Relaxed structures from a DFT study of these cases:
- bis(ethylcyclopentadienyl)ruthenium adsorbed on a full inhibitor layer of benzoic acid (bound by PhCOOH → C7H5O2* + ½ H2; 1.9 per nm²) on bare Ru(0001)
- the reaction Ru(EtCp)2 → C14H17Ru* + H* (by C-H scission; Ru(EtCp)2 = bis(ethylcyclopentadienyl)ruthenium) at a full inhibitor layer of benzoic acid (bound by PhCOOH → C7H5O2* + ½ H2; 1.9 per nm²) on bare Ru(0001)
- the reaction [C7H5O2]* + Ru(EtCp)2 → EtCp* + [C7H5O2]Ru(EtCp)* (Ru(EtCp)2 = bis(ethylcyclopentadienyl)ruthenium) at a full inhibitor layer of benzoic acid (bound by PhCOOH → C7H5O2* + ½ H2; 1.9 per nm²) on bare Ru(0001)
- bis(ethylcyclopentadienyl)ruthenium adsorbed on a full inhibitor layer of benzoic acid (bound by PhCOOH → C7H5O2* + ½ H2; 1.9 per nm²), less one molecule per cell, on bare Ru(0001)
- the reaction Ru(EtCp)2 → C14H17Ru* + H* (by C-H scission; Ru(EtCp)2 = bis(ethylcyclopentadienyl)ruthenium) at a full inhibitor layer of benzoic acid (bound by PhCOOH → C7H5O2* + ½ H2; 1.9 per nm²), less one molecule per cell, on bare Ru(0001)

They can include metastable forms and reference structures, such as a clean host or a free molecule. Learned potentials proposed many of the starting structures, and made any amorphous part.

A slab (C28H28O4Ru101), relaxed in r2SCAN+rVV10 with the first 50 atoms held:
161
Lattice="13.485 0 0 -6.7425 11.6784 0 0 0 25" pbc="T T F"
Ru 0 1.557 6
Ru 2.697 1.557 6
Ru 5.394 1.557 6
Ru 8.091 1.557 6
Ru 10.788 1.557 6
Ru -1.349 3.893 6
Ru 1.348 3.893 6
Ru 4.045 3.893 6
Ru 6.742 3.893 6
Ru 9.439 3.893 6
Ru -2.697 6.229 6
Ru 0 6.229 6
Ru 2.697 6.229 6
Ru 5.394 6.229 6
Ru 8.091 6.229 6
Ru -4.046 8.564 6
Ru -1.349 8.564 6
Ru 1.348 8.564 6
Ru 4.045 8.564 6
Ru 6.742 8.564 6
Ru -5.394 10.9 6
Ru -2.697 10.9 6
Ru 0 10.9 6
Ru 2.697 10.9 6
Ru 5.394 10.9 6
Ru 1.348 0.779 8.126
Ru 4.045 0.779 8.126
Ru 6.742 0.779 8.126
Ru 9.439 0.779 8.126
Ru 12.136 0.779 8.126
Ru 0 3.114 8.126
Ru 2.697 3.114 8.126
Ru 5.394 3.114 8.126
Ru 8.091 3.114 8.126
Ru 10.788 3.114 8.126
Ru -1.349 5.45 8.126
Ru 1.348 5.45 8.126
Ru 4.045 5.45 8.126
Ru 6.742 5.45 8.126
Ru 9.439 5.45 8.126
Ru -2.697 7.786 8.126
Ru 0 7.786 8.126
Ru 2.697 7.786 8.126
Ru 5.394 7.786 8.126
Ru 8.091 7.786 8.126
Ru -4.046 10.121 8.126
Ru -1.349 10.121 8.126
Ru 1.348 10.121 8.126
Ru 4.045 10.121 8.126
Ru 6.742 10.121 8.126
Ru 8.079 1.549 10.24
Ru 10.788 1.533 10.246
Ru 2.684 1.566 10.249
Ru 5.4 1.564 10.227
Ru 4.044 3.89 10.245
Ru 6.751 3.89 10.25
Ru -2.699 6.225 10.241
Ru 0.011 6.239 10.244
Ru 2.713 6.236 10.249
Ru 5.398 6.21 10.232
Ru 8.105 6.227 10.246
Ru -1.336 8.564 10.244
Ru -2.693 10.888 10.24
Ru 2.694 10.897 10.222
Ru -0.013 1.545 10.305
Ru -1.345 3.876 10.251
Ru 1.344 3.887 10.254
Ru 9.444 3.904 10.261
Ru 1.352 8.55 10.25
Ru -4.048 8.564 10.255
Ru 4.05 8.567 10.262
Ru 6.742 8.568 10.25
Ru -5.399 10.9 10.261
Ru -0.004 10.902 10.25
Ru 5.383 10.889 10.256
Ru 9.411 0.742 12.304
Ru 1.337 0.762 12.334
Ru 4.04 0.777 12.273
Ru 6.742 0.785 12.342
Ru 0.027 3.135 12.327
Ru 2.726 3.131 12.295
Ru 8.09 3.149 12.282
Ru 10.79 3.072 12.272
Ru -1.343 5.423 12.299
Ru 6.778 5.45 12.274
Ru 1.427 5.457 12.305
Ru 4.079 5.466 12.266
Ru -2.721 7.816 12.343
Ru -0.026 7.781 12.346
Ru 2.702 7.789 12.287
Ru 5.395 7.78 12.334
Ru 8.096 7.775 12.256
Ru -4.045 10.119 12.316
Ru -1.32 10.103 12.279
Ru 1.36 10.091 12.296
Ru 4 10.092 12.326
Ru 6.704 10.104 12.296
Ru 5.429 3.171 12.402
Ru 9.444 5.466 12.399
Ru 12.146 0.716 12.46
H 5.95 7.056 14.007
C 11.01 1.612 14.073
H 10.958 2.73 14.158
C 2.718 0.031 14.399
C 5.24 0.308 14.373
O 1.568 0.613 14.429
C 3.921 0.88 14.395
C 9.764 0.886 14.387
C 3.781 2.323 14.361
O 0.091 3.51 14.419
C 0.281 4.791 14.405
O 1.467 5.3 14.429
C -0.867 5.721 14.414
C -0.625 7.171 14.402
O -3.903 10.419 14.434
C 6.412 1.132 14.464
C 6.239 2.576 14.486
C 4.939 3.155 14.541
C -2.182 5.191 14.503
C -3.367 6.003 14.501
C -3.138 7.442 14.488
C -1.823 7.984 14.474
H 7.904 8.949 14.539
H 2.798 2.73 14.628
C 5.832 8.025 14.61
Ru 5.145 10.169 14.647
H 0.973 10.519 14.58
H -1.415 10.942 14.659
H 8.981 1.525 14.807
H 7.078 3.176 14.833
H 2.897 7.472 14.811
H -1.724 9.011 14.803
C 12.095 1.024 14.852
H -2.256 4.18 14.864
H 4.802 4.161 14.918
H 0.253 7.514 14.945
H -3.914 8.091 14.867
H 7.263 0.728 14.991
H -0.424 1.476 14.998
C 6.951 8.83 15.033
H 9.26 5.64 15.064
H 1.884 9.104 15.086
C 3.433 11.476 15.337
H 3.936 6.232 15.391
C 1.384 9.994 15.46
C 3.59 7.245 15.634
C 4.784 8.147 15.587
C 11.492 0.14 15.815
H 0.536 9.691 16.081
C 6.592 9.474 16.232
C 2.363 10.885 16.209
C 5.262 9.066 16.566
H 8.555 0.038 16.676
H 11.865 0.041 16.829
H 7.209 10.176 16.772
H 2.024 6.499 16.897
C 2.847 7.212 16.96
H 2.81 10.325 17.034
H 2.43 8.185 17.221
H 4.718 9.375 17.446
H 3.508 6.9 17.772

A slab (C28H28O4Ru101), relaxed in r2SCAN+rVV10 with the first 50 atoms held:
161
Lattice="13.485 0 0 -6.7425 11.6784 0 0 0 25" pbc="T T F"
Ru 0 1.557 6
Ru 2.697 1.557 6
Ru 5.394 1.557 6
Ru 8.091 1.557 6
Ru 10.788 1.557 6
Ru -1.349 3.893 6
Ru 1.348 3.893 6
Ru 4.045 3.893 6
Ru 6.742 3.893 6
Ru 9.439 3.893 6
Ru -2.697 6.229 6
Ru 0 6.229 6
Ru 2.697 6.229 6
Ru 5.394 6.229 6
Ru 8.091 6.229 6
Ru -4.046 8.564 6
Ru -1.349 8.564 6
Ru 1.348 8.564 6
Ru 4.045 8.564 6
Ru 6.742 8.564 6
Ru -5.394 10.9 6
Ru -2.697 10.9 6
Ru 0 10.9 6
Ru 2.697 10.9 6
Ru 5.394 10.9 6
Ru 1.348 0.779 8.126
Ru 4.045 0.779 8.126
Ru 6.742 0.779 8.126
Ru 9.439 0.779 8.126
Ru 12.136 0.779 8.126
Ru 0 3.114 8.126
Ru 2.697 3.114 8.126
Ru 5.394 3.114 8.126
Ru 8.091 3.114 8.126
Ru 10.788 3.114 8.126
Ru -1.349 5.45 8.126
Ru 1.348 5.45 8.126
Ru 4.045 5.45 8.126
Ru 6.742 5.45 8.126
Ru 9.439 5.45 8.126
Ru -2.697 7.786 8.126
Ru 0 7.786 8.126
Ru 2.697 7.786 8.126
Ru 5.394 7.786 8.126
Ru 8.091 7.786 8.126
Ru -4.046 10.121 8.126
Ru -1.349 10.121 8.126
Ru 1.348 10.121 8.126
Ru 4.045 10.121 8.126
Ru 6.742 10.121 8.126
Ru 5.386 1.557 10.229
Ru 8.079 1.553 10.246
Ru 10.775 1.552 10.24
Ru 4.05 3.883 10.248
Ru 6.742 3.893 10.248
Ru -2.705 6.236 10.222
Ru 0.014 6.241 10.242
Ru 5.395 6.208 10.224
Ru 4.037 8.55 10.233
Ru -2.702 10.895 10.242
Ru 0 10.903 10.25
Ru 2.709 10.892 10.223
Ru -0.007 1.56 10.286
Ru 2.685 1.567 10.25
Ru -1.355 3.882 10.255
Ru 1.35 3.893 10.28
Ru 9.445 3.896 10.25
Ru 2.701 6.232 10.271
Ru 8.096 6.229 10.251
Ru -4.045 8.562 10.259
Ru -1.343 8.558 10.254
Ru 1.369 8.565 10.267
Ru 6.741 8.572 10.256
Ru -5.392 10.903 10.26
Ru 5.387 10.895 10.258
Ru 1.287 0.729 12.314
Ru 4.074 0.761 12.342
Ru 6.729 0.772 12.267
Ru -0.006 3.138 12.334
Ru 8.077 3.133 12.26
Ru 10.772 3.085 12.282
Ru -1.343 5.465 12.265
Ru 1.375 5.49 12.334
Ru 4.065 5.454 12.277
Ru 6.741 5.466 12.27
Ru 0.044 7.838 12.309
Ru 2.698 7.806 12.338
Ru 5.416 7.761 12.276
Ru 8.056 7.788 12.287
Ru -4.024 10.115 12.319
Ru -1.313 10.124 12.266
Ru 1.323 10.118 12.28
Ru 6.741 10.066 12.305
Ru 9.362 0.81 12.376
Ru 12.092 0.829 12.369
Ru 2.702 3.141 12.379
Ru 5.468 3.135 12.43
Ru 9.424 5.443 12.356
Ru -2.694 7.82 12.361
Ru 4.066 10.098 12.433
C -1.265 7.031 14.32
C 9.415 0.05 14.432
O 1.199 0.243 14.385
C 4.795 0.958 14.449
C 3.377 1.084 14.414
C 9.831 1.427 14.426
C 11.306 1.482 14.435
O -0.091 3.527 14.446
C -0.05 4.818 14.41
C -2.605 4.951 14.415
C -1.308 5.586 14.394
C 3.915 10.894 14.394
C -4.287 11.614 14.409
C 11.797 0.152 14.456
C 5.602 2.175 14.478
C 2.745 2.397 14.467
C 4.984 3.464 14.527
C 3.536 3.557 14.512
O 1.071 5.463 14.45
C 9.673 5.719 14.504
C -3.722 7.161 14.458
H -0.3 7.503 14.548
C -2.454 7.813 14.503
Ru 4.586 8.675 14.515
O -3.888 10.391 14.454
H 10.842 3.916 14.727
H 8.893 7.75 14.747
H 5.223 0.029 14.811
H 11.896 2.307 14.807
H 1.721 2.453 14.81
H 6.668 6.626 14.812
H 7.322 0.09 14.884
H 6.617 2.095 14.855
H 9.224 2.222 14.854
H 3.032 4.451 14.856
H -2.39 8.831 14.863
H 1.293 10.171 14.93
H 6.02 11.551 14.85
H 5.549 4.282 14.958
H 8.804 5.267 14.97
H 4.08 5.881 15.037
C 1.475 11.226 15.192
H 3.83 10.168 15.276
C 5.899 7.145 15.369
C 4.534 6.741 15.492
H 1.815 7.271 15.891
C 6.071 8.348 16.123
H 6.981 8.923 16.216
C 3.841 7.671 16.329
C 4.815 8.647 16.723
C 1.659 11.367 16.705
C 2.417 7.543 16.762
H 8.498 0.74 16.986
H 2.56 10.852 17.047
H 2.057 8.508 17.127
H 0.807 10.946 17.243
H 4.613 9.517 17.334
H 2.566 5.496 17.463
C 2.245 6.47 17.84
H 1.198 6.385 18.132
H 2.833 6.7 18.73

A slab (C14H10O4Ru100), relaxed in r2SCAN+rVV10 with the first 50 atoms held:
128
Lattice="13.485 0 0 -6.7425 11.6784 0 0 0 22.5" pbc="T T F"
Ru 0 1.557 6
Ru 2.697 1.557 6
Ru 5.394 1.557 6
Ru 8.091 1.557 6
Ru 10.788 1.557 6
Ru -1.349 3.893 6
Ru 1.348 3.893 6
Ru 4.045 3.893 6
Ru 6.742 3.893 6
Ru 9.439 3.893 6
Ru -2.697 6.229 6
Ru 0 6.229 6
Ru 2.697 6.229 6
Ru 5.394 6.229 6
Ru 8.091 6.229 6
Ru -4.046 8.564 6
Ru -1.349 8.564 6
Ru 1.348 8.564 6
Ru 4.045 8.564 6
Ru 6.742 8.564 6
Ru -5.394 10.9 6
Ru -2.697 10.9 6
Ru 0 10.9 6
Ru 2.697 10.9 6
Ru 5.394 10.9 6
Ru 1.348 0.779 8.126
Ru 4.045 0.779 8.126
Ru 6.742 0.779 8.126
Ru 9.439 0.779 8.126
Ru 12.136 0.779 8.126
Ru 0 3.114 8.126
Ru 2.697 3.114 8.126
Ru 5.394 3.114 8.126
Ru 8.091 3.114 8.126
Ru 10.788 3.114 8.126
Ru -1.349 5.45 8.126
Ru 1.348 5.45 8.126
Ru 4.045 5.45 8.126
Ru 6.742 5.45 8.126
Ru 9.439 5.45 8.126
Ru -2.697 7.786 8.126
Ru 0 7.786 8.126
Ru 2.697 7.786 8.126
Ru 5.394 7.786 8.126
Ru 8.091 7.786 8.126
Ru -4.046 10.121 8.126
Ru -1.349 10.121 8.126
Ru 1.348 10.121 8.126
Ru 4.045 10.121 8.126
Ru 6.742 10.121 8.126
Ru 2.687 1.568 10.245
Ru 5.394 1.556 10.231
Ru -1.356 3.883 10.239
Ru 4.058 3.89 10.243
Ru 6.742 3.892 10.239
Ru -2.708 6.235 10.22
Ru 0.014 6.241 10.242
Ru -5.392 10.894 10.247
Ru -2.7 10.896 10.244
Ru 2.702 10.893 10.25
Ru 10.785 1.55 10.257
Ru -0.006 1.562 10.252
Ru 8.086 1.551 10.251
Ru 1.35 3.89 10.271
Ru 9.447 3.889 10.26
Ru 2.702 6.225 10.266
Ru 5.39 6.224 10.257
Ru 8.09 6.233 10.265
Ru -4.05 8.56 10.259
Ru -1.342 8.557 10.263
Ru 1.355 8.563 10.253
Ru 4.041 8.567 10.257
Ru 6.739 8.566 10.271
Ru 0.003 10.903 10.256
Ru 5.388 10.894 10.256
Ru 1.274 0.739 12.29
Ru 4.086 0.762 12.338
Ru 6.782 0.766 12.292
Ru 9.434 0.775 12.299
Ru 12.09 0.775 12.283
Ru -0.031 3.104 12.322
Ru 8.1 3.1 12.273
Ru 10.754 3.06 12.302
Ru -1.347 5.455 12.259
Ru 1.358 5.465 12.336
Ru 4.058 5.477 12.294
Ru 6.735 5.464 12.286
Ru -2.693 7.809 12.349
Ru 0.042 7.834 12.313
Ru 2.709 7.801 12.302
Ru 5.391 7.77 12.304
Ru 8.039 7.786 12.309
Ru -4.025 10.118 12.32
Ru -1.311 10.121 12.277
Ru 1.348 10.125 12.301
Ru 4.039 10.116 12.309
Ru 6.728 10.095 12.296
Ru 2.709 3.135 12.365
Ru 5.467 3.127 12.413
Ru 9.418 5.429 12.351
O 1.125 0.303 14.348
C -1.328 6.925 14.341
C 3.334 1.124 14.41
O -0.169 3.412 14.408
C -0.102 4.704 14.386
C -2.645 4.82 14.366
O 1.025 5.338 14.426
C -1.358 5.48 14.379
O -3.958 10.443 14.427
C -4.363 11.667 14.39
C 4.746 0.936 14.456
C 5.608 2.11 14.482
C 2.762 2.468 14.471
C 5.055 3.425 14.535
C 3.616 3.59 14.511
C 9.627 5.575 14.499
C -3.79 7.014 14.462
C -2.532 7.692 14.5
H 10.829 3.76 14.631
H -0.372 7.402 14.586
H 6.628 1.969 14.829
H 1.737 2.568 14.809
H 3.193 4.538 14.831
H 8.811 7.58 14.757
H -1.599 11.67 14.812
H 5.651 4.232 14.943
H 8.759 5.104 14.945
H -2.49 8.703 14.886

A slab (C14H10O4Ru100), relaxed in r2SCAN+rVV10 with the first 50 atoms held:
128
Lattice="13.485 0 0 -6.7425 11.6784 0 0 0 22.5" pbc="T T F"
Ru 0 1.557 6
Ru 2.697 1.557 6
Ru 5.394 1.557 6
Ru 8.091 1.557 6
Ru 10.788 1.557 6
Ru -1.349 3.893 6
Ru 1.348 3.893 6
Ru 4.045 3.893 6
Ru 6.742 3.893 6
Ru 9.439 3.893 6
Ru -2.697 6.229 6
Ru 0 6.229 6
Ru 2.697 6.229 6
Ru 5.394 6.229 6
Ru 8.091 6.229 6
Ru -4.046 8.564 6
Ru -1.349 8.564 6
Ru 1.348 8.564 6
Ru 4.045 8.564 6
Ru 6.742 8.564 6
Ru -5.394 10.9 6
Ru -2.697 10.9 6
Ru 0 10.9 6
Ru 2.697 10.9 6
Ru 5.394 10.9 6
Ru 1.348 0.779 8.126
Ru 4.045 0.779 8.126
Ru 6.742 0.779 8.126
Ru 9.439 0.779 8.126
Ru 12.136 0.779 8.126
Ru 0 3.114 8.126
Ru 2.697 3.114 8.126
Ru 5.394 3.114 8.126
Ru 8.091 3.114 8.126
Ru 10.788 3.114 8.126
Ru -1.349 5.45 8.126
Ru 1.348 5.45 8.126
Ru 4.045 5.45 8.126
Ru 6.742 5.45 8.126
Ru 9.439 5.45 8.126
Ru -2.697 7.786 8.126
Ru 0 7.786 8.126
Ru 2.697 7.786 8.126
Ru 5.394 7.786 8.126
Ru 8.091 7.786 8.126
Ru -4.046 10.121 8.126
Ru -1.349 10.121 8.126
Ru 1.348 10.121 8.126
Ru 4.045 10.121 8.126
Ru 6.742 10.121 8.126
Ru 2.681 1.568 10.245
Ru 5.403 1.564 10.223
Ru -1.354 3.879 10.245
Ru 6.743 3.893 10.239
Ru -2.707 6.231 10.226
Ru 0.015 6.239 10.243
Ru 5.392 6.223 10.249
Ru -2.697 10.887 10.236
Ru 2.697 10.9 10.244
Ru 10.788 1.548 10.265
Ru -0.004 1.553 10.263
Ru 8.086 1.558 10.251
Ru 1.343 3.896 10.26
Ru 4.044 3.89 10.26
Ru 9.443 3.892 10.276
Ru 2.705 6.232 10.257
Ru 8.089 6.235 10.261
Ru -4.048 8.558 10.259
Ru -1.345 8.557 10.266
Ru 1.356 8.565 10.256
Ru 4.042 8.567 10.255
Ru 6.741 8.57 10.264
Ru -5.395 10.898 10.256
Ru -0.002 10.903 10.256
Ru 5.393 10.897 10.26
Ru 1.323 0.761 12.32
Ru 4.034 0.775 12.273
Ru 9.461 0.767 12.297
Ru 12.097 0.764 12.298
Ru -0.003 3.093 12.323
Ru 2.704 3.139 12.299
Ru 8.089 3.112 12.296
Ru 10.758 3.059 12.31
Ru -1.333 5.443 12.277
Ru 1.386 5.461 12.33
Ru 4.074 5.488 12.289
Ru 6.716 5.476 12.29
Ru -2.687 7.801 12.339
Ru 0.038 7.835 12.308
Ru 2.711 7.805 12.302
Ru 5.397 7.78 12.303
Ru 8.037 7.784 12.302
Ru -4.049 10.102 12.325
Ru -1.312 10.108 12.297
Ru 1.377 10.099 12.296
Ru 4.04 10.121 12.311
Ru 6.713 10.097 12.296
Ru 6.766 0.76 12.351
Ru 5.402 3.152 12.383
Ru 9.412 5.434 12.357
C 3.94 2.213 14.348
C -1.29 6.86 14.341
C 5.251 0.104 14.352
O 1.584 0.637 14.397
C 3.967 0.767 14.388
O -0.019 3.377 14.403
C -2.541 4.722 14.357
C 0.008 4.668 14.388
O 1.115 5.332 14.419
C -1.275 5.415 14.392
O -3.985 10.38 14.421
C -4.041 11.672 14.385
C 6.476 0.846 14.496
C 6.408 2.285 14.499
C 5.153 2.97 14.529
C 9.703 5.439 14.503
C -3.761 6.875 14.473
C -2.521 7.594 14.486
H 2.986 2.692 14.602
H 10.963 3.655 14.607
H -0.349 7.366 14.586
H -1.477 10.718 14.608
H 7.295 2.827 14.822
H 8.829 7.412 14.781
H -2.514 8.595 14.901
H 7.333 0.363 14.951
H 5.092 3.965 14.953
H 8.855 4.937 14.954

A slab (C28H28O4Ru101), relaxed in r2SCAN+rVV10 with the first 50 atoms held:
161
Lattice="13.485 0 0 -6.7425 11.6784 0 0 0 25" pbc="T T F"
Ru 0 1.557 6
Ru 2.697 1.557 6
Ru 5.394 1.557 6
Ru 8.091 1.557 6
Ru 10.788 1.557 6
Ru -1.349 3.893 6
Ru 1.348 3.893 6
Ru 4.045 3.893 6
Ru 6.742 3.893 6
Ru 9.439 3.893 6
Ru -2.697 6.229 6
Ru 0 6.229 6
Ru 2.697 6.229 6
Ru 5.394 6.229 6
Ru 8.091 6.229 6
Ru -4.046 8.564 6
Ru -1.349 8.564 6
Ru 1.348 8.564 6
Ru 4.045 8.564 6
Ru 6.742 8.564 6
Ru -5.394 10.9 6
Ru -2.697 10.9 6
Ru 0 10.9 6
Ru 2.697 10.9 6
Ru 5.394 10.9 6
Ru 1.348 0.779 8.126
Ru 4.045 0.779 8.126
Ru 6.742 0.779 8.126
Ru 9.439 0.779 8.126
Ru 12.136 0.779 8.126
Ru 0 3.114 8.126
Ru 2.697 3.114 8.126
Ru 5.394 3.114 8.126
Ru 8.091 3.114 8.126
Ru 10.788 3.114 8.126
Ru -1.349 5.45 8.126
Ru 1.348 5.45 8.126
Ru 4.045 5.45 8.126
Ru 6.742 5.45 8.126
Ru 9.439 5.45 8.126
Ru -2.697 7.786 8.126
Ru 0 7.786 8.126
Ru 2.697 7.786 8.126
Ru 5.394 7.786 8.126
Ru 8.091 7.786 8.126
Ru -4.046 10.121 8.126
Ru -1.349 10.121 8.126
Ru 1.348 10.121 8.126
Ru 4.045 10.121 8.126
Ru 6.742 10.121 8.126
Ru 8.08 1.548 10.24
Ru 2.679 1.566 10.246
Ru 5.401 1.563 10.225
Ru -1.343 3.88 10.248
Ru 4.041 3.887 10.238
Ru 6.755 3.887 10.249
Ru -2.7 6.227 10.241
Ru 0.006 6.241 10.241
Ru 2.71 6.239 10.24
Ru 5.393 6.205 10.215
Ru -1.337 8.564 10.24
Ru 4.052 8.558 10.238
Ru -2.69 10.891 10.237
Ru 2.703 10.899 10.244
Ru -0.014 1.549 10.303
Ru 10.787 1.533 10.25
Ru 1.342 3.888 10.25
Ru 9.444 3.906 10.258
Ru 8.106 6.232 10.254
Ru -4.05 8.568 10.255
Ru 1.349 8.554 10.252
Ru 6.725 8.56 10.251
Ru -5.401 10.906 10.262
Ru -0.003 10.903 10.253
Ru 5.376 10.895 10.261
Ru 1.338 0.767 12.338
Ru 4.038 0.789 12.268
Ru 6.743 0.786 12.343
Ru 9.408 0.76 12.313
Ru 0.03 3.143 12.327
Ru 2.723 3.14 12.288
Ru 10.795 3.076 12.264
Ru 8.092 3.152 12.281
Ru -1.347 5.429 12.302
Ru 6.789 5.445 12.292
Ru 1.426 5.465 12.295
Ru 4.058 5.46 12.275
Ru -2.721 7.819 12.343
Ru -0.029 7.782 12.336
Ru 2.714 7.8 12.277
Ru 8.086 7.777 12.265
Ru -4.022 10.133 12.302
Ru -1.324 10.105 12.274
Ru 1.36 10.096 12.306
Ru 4.008 10.09 12.33
Ru 6.695 10.122 12.291
Ru 5.428 3.157 12.379
Ru 9.44 5.469 12.392
Ru 5.412 7.779 12.409
Ru 12.135 0.744 12.495
H 5.4 6.195 13.332
C 11.034 1.677 14.089
H 10.975 2.802 14.13
H 7.912 9.186 14.152
C 3.81 2.327 14.344
C 5.776 8.387 14.316
C 2.747 0.044 14.393
C 5.269 0.317 14.382
O 1.596 0.624 14.428
C 3.95 0.887 14.391
C 9.76 0.985 14.393
O 0.11 3.543 14.415
C 0.294 4.825 14.402
O 1.477 5.34 14.419
C -0.859 5.75 14.414
C -0.624 7.2 14.401
O -3.865 10.434 14.421
C 6.436 1.143 14.47
C 6.263 2.585 14.475
C 4.964 3.16 14.52
C -2.172 5.216 14.504
C -3.36 6.024 14.497
C -3.138 7.464 14.489
C -1.824 8.008 14.477
H 0.986 10.617 14.466
H 2.825 2.737 14.602
H 3.222 7.322 14.724
C 6.966 9.12 14.688
Ru 5.188 10.507 14.66
H -1.385 10.953 14.674
H 8.987 1.661 14.78
H 7.101 3.192 14.812
H -1.73 9.038 14.799
H 1.981 9.201 14.839
H -2.244 4.209 14.877
H 4.819 4.169 14.875
H 0.261 7.544 14.931
H -3.927 8.108 14.856
H 7.296 0.749 14.989
C 12.067 1.147 14.995
H 9.264 5.657 15.052
H -0.456 1.606 15.151
C 1.422 10.02 15.289
C 3.4 11.599 15.38
C 4.885 8.442 15.453
C 3.697 7.576 15.684
H 5.005 5.865 15.869
H 0.585 9.604 15.856
C 11.396 0.33 15.965
C 6.779 9.699 15.973
C 2.329 10.888 16.151
H 2.946 8.079 16.297
H 3.33 5.551 16.374
C 4.136 6.286 16.38
C 5.508 9.258 16.445
H 7.484 10.337 16.485
H 1.717 11.639 16.675
H 2.781 10.271 16.935
H 11.739 0.183 16.982
H 4.432 6.483 17.413
H 5.08 9.491 17.411

A slab (C28H28O4Ru101), relaxed in r2SCAN+rVV10 with the first 50 atoms held:
161
Lattice="13.485 0 0 -6.7425 11.6784 0 0 0 25" pbc="T T F"
Ru 0 1.557 6
Ru 2.697 1.557 6
Ru 5.394 1.557 6
Ru 8.091 1.557 6
Ru 10.788 1.557 6
Ru -1.349 3.893 6
Ru 1.348 3.893 6
Ru 4.045 3.893 6
Ru 6.742 3.893 6
Ru 9.439 3.893 6
Ru -2.697 6.229 6
Ru 0 6.229 6
Ru 2.697 6.229 6
Ru 5.394 6.229 6
Ru 8.091 6.229 6
Ru -4.046 8.564 6
Ru -1.349 8.564 6
Ru 1.348 8.564 6
Ru 4.045 8.564 6
Ru 6.742 8.564 6
Ru -5.394 10.9 6
Ru -2.697 10.9 6
Ru 0 10.9 6
Ru 2.697 10.9 6
Ru 5.394 10.9 6
Ru 1.348 0.779 8.126
Ru 4.045 0.779 8.126
Ru 6.742 0.779 8.126
Ru 9.439 0.779 8.126
Ru 12.136 0.779 8.126
Ru 0 3.114 8.126
Ru 2.697 3.114 8.126
Ru 5.394 3.114 8.126
Ru 8.091 3.114 8.126
Ru 10.788 3.114 8.126
Ru -1.349 5.45 8.126
Ru 1.348 5.45 8.126
Ru 4.045 5.45 8.126
Ru 6.742 5.45 8.126
Ru 9.439 5.45 8.126
Ru -2.697 7.786 8.126
Ru 0 7.786 8.126
Ru 2.697 7.786 8.126
Ru 5.394 7.786 8.126
Ru 8.091 7.786 8.126
Ru -4.046 10.121 8.126
Ru -1.349 10.121 8.126
Ru 1.348 10.121 8.126
Ru 4.045 10.121 8.126
Ru 6.742 10.121 8.126
Ru 8.086 1.549 10.247
Ru 2.689 1.566 10.247
Ru 5.404 1.563 10.223
Ru 1.343 3.891 10.247
Ru 4.048 3.887 10.244
Ru -2.678 6.224 10.227
Ru 0.013 6.24 10.244
Ru 2.71 6.24 10.237
Ru 5.395 6.209 10.206
Ru 4.047 8.568 10.234
Ru 6.733 8.565 10.239
Ru -2.686 10.889 10.246
Ru -0.005 10.895 10.25
Ru 2.698 10.908 10.235
Ru -0.015 1.549 10.297
Ru 10.788 1.537 10.253
Ru -1.341 3.891 10.258
Ru 6.748 3.883 10.258
Ru 9.439 3.893 10.267
Ru 8.096 6.232 10.267
Ru -4.037 8.568 10.272
Ru -1.355 8.559 10.258
Ru 1.351 8.558 10.265
Ru -5.393 10.906 10.255
Ru 5.38 10.894 10.255
Ru 1.346 0.783 12.322
Ru 4.053 0.782 12.27
Ru 6.753 0.771 12.344
Ru 9.43 0.751 12.345
Ru 0.022 3.14 12.313
Ru 2.717 3.137 12.28
Ru 8.102 3.133 12.302
Ru 10.798 3.085 12.285
Ru -1.377 5.425 12.344
Ru 1.452 5.436 12.296
Ru 9.439 5.45 12.306
Ru 4.082 5.492 12.253
Ru 6.75 5.473 12.295
Ru 2.727 7.809 12.28
Ru 5.424 7.759 12.328
Ru 8.071 7.788 12.271
Ru -4.036 10.139 12.311
Ru -1.326 10.104 12.288
Ru 1.383 10.118 12.289
Ru 4.001 10.091 12.331
Ru 6.702 10.121 12.279
Ru 5.404 3.167 12.388
Ru -2.738 7.789 12.379
Ru 0.023 7.836 12.395
Ru 12.153 0.733 12.479
H 8.107 4.742 13.382
C 11.082 1.689 14.107
H 11.04 2.818 14.189
H 8.019 8.985 14.218
C 3.883 2.369 14.344
C 5.88 8.158 14.266
C 2.726 0.123 14.39
C 5.247 0.292 14.39
O 1.595 0.736 14.411
C 3.958 0.923 14.393
C 9.855 0.936 14.444
O 0.095 3.485 14.407
C 0.452 4.722 14.395
O 1.695 5.079 14.405
C -0.545 5.809 14.398
O -3.936 10.511 14.427
C 6.447 1.069 14.483
C 6.336 2.51 14.493
C 5.07 3.154 14.54
C -1.95 5.566 14.462
C -2.854 6.7 14.474
C -0.02 7.165 14.478
C -2.356 8.03 14.513
C -0.925 8.247 14.502
H 2.917 2.823 14.591
Ru 5.268 10.301 14.614
H 2.982 7.618 14.691
C 7.049 8.887 14.71
H -1.47 10.925 14.683
H 7.207 3.075 14.812
H 9.612 6.53 14.808
H 1.092 10.527 14.817
C 12.196 1.1 14.855
H 9.049 1.554 14.855
H 4.981 4.165 14.92
H -2.304 4.623 14.855
H 0.97 7.278 14.893
H -2.983 8.822 14.897
H -0.563 9.193 14.875
H 7.304 0.636 14.974
H -0.325 1.557 14.975
H 4.048 6.321 15.082
H 2.025 9.147 15.331
C 3.735 7.312 15.438
C 4.934 8.2 15.356
C 3.568 11.546 15.404
C 1.544 10.049 15.697
C 11.633 0.223 15.844
C 6.802 9.432 15.997
C 2.558 10.968 16.349
C 5.499 9.008 16.392
H 0.748 9.772 16.392
H 7.486 10.051 16.559
H 8.771 0.129 16.827
H 12.046 0.108 16.841
H 2.278 6.474 16.784
C 3.113 7.175 16.818
H 2.743 8.127 17.202
H 3.067 10.436 17.158
H 5.032 9.229 17.341
H 3.847 6.791 17.53
